First-principles data

TiWO5 in Amm2, -3.6% (001) biaxial strain, out-of-plane dimension fixed by GGA-PBEsol → mean distance to the nearest neighbour 1.838 Å, shortest distance from O to its first shell of neighbours 1.810 Å, longest distance from O to its first shell of neighbours 2.018 Å